DFT results

1. reaction [Y(H2O)8]³⁺ + HO2⁻ ⇌ [Y(HO2)(H2O)6]²⁺ + 2 H2O in aqueous solution, ligand, in any protonation state: peroxide: r2SCAN-D4/SMD//B3LYP-D4 with 12 explicit outer waters (remark: the same calculation in ωB97M-V/SMD missed its lab check; the method's mean absolute error on like measurements is 1.9 log units) log10 of the binding constant at 25 °C 5.4